DFT results

- Cs2CuInI6 (space group Fm-3m): r²SCAN lowest zone-center optical phonon frequency (negative if imaginary) -64.29 cm⁻¹
- SnZnO<sub>3</sub> (space group R32, No. 155): MACE-MPA-0 (machine-learned potential) lowest zone-center optical phonon frequency (negative if imaginary) 85.45 cm⁻¹
- CdNa<sub>2</sub>Se<sub>2</sub>O<sub>6</sub> (space group R-3m, No. 166): LDA lowest zone-center optical phonon frequency (negative if imaginary) -140.7 cm⁻¹, mean electronic dielectric constant ε<sub>∞</sub> 3.333, static refractive index n(0) averaged over directions 1.826, signed birefringence (n<sub>ε</sub> − n<sub>ω</sub>) -0.221
- NiNbGe<sub>2</sub>Si<sub>2</sub> (space group C2, No. 5): PET-OMat-S (machine-learned potential) lowest zone-center optical phonon frequency (negative if imaginary) -62.68 cm⁻¹